Relaxed structures from a DFT study of ZrCl4 adsorbed on GaN(0001), with H on three in four of the top Ga atoms

They can include metastable forms and reference structures, such as a clean host or a free molecule. Learned potentials proposed many of the starting structures, and made any amorphous part.

A slab (Cl4Ga48H18N48Zr), relaxed in r2SCAN+rVV10 with the first 57 atoms held:
119
Lattice="11.0056 0 0 -5.5028 9.5311 0 0 0 32" pbc="T T F"
H 1.828 0.011 5
H -0.904 1.589 5
H 1.828 3.166 5
H 7.331 3.188 5
H 4.598 4.766 5
H 7.331 6.343 5
H 1.828 6.365 5
H -0.904 7.943 5
H 1.828 9.52 5
N 7.339 0.003 6.02
N 4.586 1.589 5.953
N 10.085 1.589 6.02
N 1.836 3.18 6.02
N 7.339 3.174 6.02
N -0.917 4.766 5.953
N 4.582 4.766 6.02
N -3.667 6.357 6.02
N 1.836 6.351 6.02
N -0.921 7.943 6.02
N 4.586 7.943 5.953
N -3.667 9.528 6.02
Ga 3.708 0.068 6.603
Ga 0.917 1.589 6.64
Ga 6.341 1.589 6.603
Ga 3.708 3.109 6.603
Ga -1.795 3.245 6.603
Ga 0.839 4.766 6.603
Ga 6.42 4.766 6.64
Ga -1.795 6.286 6.603
Ga 3.708 6.422 6.603
Ga 0.917 7.943 6.64
Ga 6.341 7.943 6.603
Ga 3.708 9.463 6.603
N 3.668 0 8.559
N 9.171 0 8.559
N 0.917 1.589 8.559
N 6.42 1.589 8.559
N -1.834 3.177 8.559
N 3.668 3.177 8.559
N 0.917 4.766 8.559
N 6.42 4.766 8.559
N -1.834 6.354 8.559
N 3.668 6.354 8.559
N -4.586 7.943 8.559
N 0.917 7.943 8.559
Ga 1.834 0 9.197
Ga 7.337 0 9.197
Ga -0.917 1.589 9.197
Ga 4.586 1.589 9.197
Ga 1.834 3.177 9.197
Ga 7.337 3.177 9.197
Ga -0.917 4.766 9.197
Ga 4.586 4.766 9.197
Ga -3.668 6.354 9.197
Ga 1.834 6.354 9.197
Ga -0.917 7.943 9.197
Ga 4.586 7.943 9.197
N 1.84 0.006 11.134
N 7.326 0.004 11.133
N -0.915 1.596 11.135
N 4.592 1.581 11.136
N 1.835 3.166 11.135
N 7.334 3.177 11.143
N -0.928 4.765 11.146
N 4.596 4.759 11.145
N -3.664 6.345 11.14
N 1.826 6.364 11.135
N -0.92 7.944 11.137
N 4.591 7.95 11.165
Ga 0.914 4.759 11.739
Ga 3.658 6.34 11.728
Ga 3.674 0.003 11.821
Ga 9.146 0.035 11.769
Ga 0.912 1.576 11.807
Ga 6.415 1.591 11.828
Ga 3.675 3.152 11.771
Ga 9.16 3.168 11.805
Ga 6.439 4.76 11.815
Ga -1.834 6.369 11.805
Ga -4.542 7.945 11.774
Ga 0.902 7.962 11.804
N 9.16 0.025 13.727
N 0.916 1.584 13.735
N 6.425 1.584 13.747
N 3.672 3.168 13.715
N 0.921 4.767 13.682
N 3.661 6.352 13.727
N -4.553 7.94 13.735
N 0.909 7.952 13.727
N -1.836 9.529 13.736
N 9.169 3.165 13.753
N 6.421 4.764 13.762
N -1.842 6.359 13.754
Ga 4.605 7.972 14.002
Ga 4.588 4.742 14.247
Ga -0.92 4.763 14.225
Ga 1.837 3.165 14.299
Ga 1.799 6.375 14.307
Ga 1.861 0.018 14.491
Ga 7.318 0.004 14.489
Ga -0.901 1.591 14.494
Ga 4.599 1.559 14.48
Ga 7.329 3.15 14.503
Ga 7.34 6.345 14.505
Ga -0.924 7.964 14.489
H 1.863 3.31 15.909
H 1.835 6.249 15.912
H 1.802 0.007 16.038
H 10.109 1.546 16.041
H 4.543 1.629 16.027
H -0.886 7.941 16.037
H 1.882 9.465 16.036
H 7.345 3.202 16.051
H 7.309 6.359 16.054
Cl 4.246 4.842 16.642
Cl -0.582 4.75 16.653
Zr 1.817 4.771 17.367
Cl 1.876 2.925 18.772
Cl 1.831 6.627 18.766

A slab (Ga48H18N48), relaxed in r2SCAN+rVV10 with the first 57 atoms held:
114
Lattice="11.0056 0 0 -5.5028 9.5311 0 0 0 28" pbc="T T F"
H 1.828 0.011 5
H -0.904 1.589 5
H 1.828 3.166 5
H 7.331 3.188 5
H 4.598 4.766 5
H 7.331 6.343 5
H 1.828 6.365 5
H -0.904 7.943 5
H 1.828 9.52 5
N 7.339 0.003 6.02
N 4.586 1.589 5.953
N 10.085 1.589 6.02
N 1.836 3.18 6.02
N 7.339 3.174 6.02
N -0.917 4.766 5.953
N 4.582 4.766 6.02
N -3.667 6.357 6.02
N 1.836 6.351 6.02
N -0.921 7.943 6.02
N 4.586 7.943 5.953
N -3.667 9.528 6.02
Ga 3.708 0.068 6.603
Ga 0.917 1.589 6.64
Ga 6.341 1.589 6.603
Ga 3.708 3.109 6.603
Ga -1.795 3.245 6.603
Ga 0.839 4.766 6.603
Ga 6.42 4.766 6.64
Ga -1.795 6.286 6.603
Ga 3.708 6.422 6.603
Ga 0.917 7.943 6.64
Ga 6.341 7.943 6.603
Ga 3.708 9.463 6.603
N 3.668 0 8.559
N 9.171 0 8.559
N 0.917 1.589 8.559
N 6.42 1.589 8.559
N -1.834 3.177 8.559
N 3.668 3.177 8.559
N 0.917 4.766 8.559
N 6.42 4.766 8.559
N -1.834 6.354 8.559
N 3.668 6.354 8.559
N -4.586 7.943 8.559
N 0.917 7.943 8.559
Ga 1.834 0 9.197
Ga 7.337 0 9.197
Ga -0.917 1.589 9.197
Ga 4.586 1.589 9.197
Ga 1.834 3.177 9.197
Ga 7.337 3.177 9.197
Ga -0.917 4.766 9.197
Ga 4.586 4.766 9.197
Ga -3.668 6.354 9.197
Ga 1.834 6.354 9.197
Ga -0.917 7.943 9.197
Ga 4.586 7.943 9.197
N 1.841 0.01 11.134
N 7.325 0 11.134
N -0.909 1.589 11.131
N 4.588 1.579 11.135
N 1.828 3.167 11.132
N 7.334 3.169 11.133
N -3.665 6.354 11.13
N 1.824 6.363 11.133
N -0.912 7.952 11.134
N -0.917 4.766 11.164
N 4.59 4.758 11.162
N 4.588 7.951 11.163
Ga 3.643 6.357 11.732
Ga 3.673 0.003 11.828
Ga 9.144 0.035 11.775
Ga 0.917 1.582 11.83
Ga 6.41 1.583 11.826
Ga 3.651 3.132 11.775
Ga 9.158 3.149 11.778
Ga 0.944 4.761 11.778
Ga 6.458 4.76 11.78
Ga -1.837 6.389 11.778
Ga -4.547 7.954 11.774
Ga 0.908 7.954 11.831
N 3.67 0 13.743
N 9.16 0.025 13.73
N 0.921 1.591 13.74
N 6.424 1.587 13.739
N 3.647 3.157 13.73
N 9.16 3.154 13.734
N 0.936 4.772 13.736
N 6.442 4.763 13.732
N -1.856 6.372 13.737
N 3.652 6.356 13.746
N -4.556 7.94 13.729
N 0.917 7.941 13.741
Ga 4.593 4.737 14.012
Ga -0.926 4.766 14.012
Ga 4.602 7.973 14.008
Ga 1.858 0.027 14.491
Ga 7.313 0 14.49
Ga -0.886 1.588 14.494
Ga 4.601 1.564 14.488
Ga 7.326 3.143 14.495
Ga 1.818 3.16 14.494
Ga 1.787 6.381 14.503
Ga 7.332 6.353 14.497
Ga -0.91 7.968 14.491
H 4.58 1.637 16.034
H 10.076 1.589 16.04
H 1.833 3.218 16.04
H 7.344 3.227 16.04
H 1.876 6.329 16.047
H 7.286 6.339 16.044
H -0.92 7.893 16.037
H -3.709 9.502 16.036
H 1.872 9.513 16.036
